Computed values

Al$_{3}$In$_{2}$As$_{2}$Sb$_{3}$ (Imm2, #44) by r²SCAN => electron band mass 0.09 m_0
Cu$_{2}$YLaO$_{4}$ (P-3m1, #164), SL with (m, n) = (1, 1) by GGA-PBEsol => electron band mass 0.82 m_0
CuHg2GaTe2SeS (P1) by HSE06 => electron band mass 0.06 m_0
IrRbNaKH$_{6}$ (F-43m, #216) by r²SCAN => electron band mass 0.46 m_0
ZnLiPSe$_{4}$ (I-4, #82) by GGA-PBEsol => electron band mass 0.97 m_0
Al$_{5}$P$_{2}$As$_{2}$Sb (R3m, #160) by r²SCAN => electron band mass 0.33 m_0
Rb$_{2}$Sb$_{2}$STe$_{3}$ (P1, #1) by GGA-PBEsol => electron band mass 0.51 m_0
CdAgAsS$_{4}$ (I-4, #82) by mBJ => electron band mass 0.39 m_0
GaLuZnSe$_{2}$STe (P1, #1) by PBEsol+U => electron band mass 0.53 m_0
Zn2Si2P2SbAs (C2) by r²SCAN-L => electron band mass 0.24 m_0
AcScTeO6 (P312) by r²SCAN => electron band mass 0.54 m_0
AuYSe$_{2}$ (C2/m, #12) by HSE06 (remark: doubtful) => electron band mass 0.58 m_0